Calculated properties

| crystal | space group | system | method | result | experimental value |
|---|---|---|---|---|---|
| NbS2I2 | C2/m | - | an optimally tuned hybrid with spin-orbit coupling | calculated band gap 2.24 eV | - |
| MnAu4 | P-3m1 | - | r2SCAN | largest atomic moment 4.10 μB; magnetisation 0.00 T; size of the spin polarisation at Fermi level 0.0 %; lead of parallel spins over the best other order -19 meV per magnetic atom | MnAu4 (I4/m): ordered moment = 4.15 μB (for Mn); MnAu4 (Ni4Mo type, I4/m): saturation moment per atom = 0.83 μB (extrapolated to 0 K) |
| GdInF6 | P2_1/m | - | r2SCAN | volume 12.1 Å³ per atom | - |
| hafnium disulfide (HfS2) | P-3m1 | - | r2SCAN | formation energy -1.80 eV per atom | - |
| GdMgCu2 | Fm-3m | - | PBE | magnetic moment 0.00 μB per atom | - |
| (N2S3)(AsF6)2 | P1 | - | r2SCAN+D4 | density 3.06 g/cm³ | - |
| MAX-phase Ti2GaN | - | - | PBE | density 5.68 g/cm³; energy above competing phases -65 meV/atom; cohesive energy 5.83 eV/atom; states at Fermi level 0.43 per eV per atom | density = 5.75 g/cm³ (hexagonal, calculated from lattice parameters) |
| Ca3Fe2O5Cl2 | I4/mmm | - | r2SCAN+U+rVV10 | magnetic moment 0.00 μB per atom | - |
| MgTi2N | P6_3/mmc | - | r2SCAN | magnetic moment 0.00 μB per atom | - |
| MgCdSn | P63mc | - | r2SCAN | formation energy -0.03 eV per atom | - |
| La2MnGe4 | Amm2 | - | r2SCAN | density 6.45 g/cm³; energy above competing phases 44 meV/atom; cohesive energy 4.48 eV/atom; states at Fermi level 0.37 per eV per atom | - |
| CoVO3 | P-1 | double counting: fixed, kelvin: 600 | PBEsol+DMFT at 600 K with a fixed double counting | magnetic ions' share of the states at the poorer edge of the gap by DMFT, taken as 0 if there is no gap or a wide band sets it 0.0 % | - |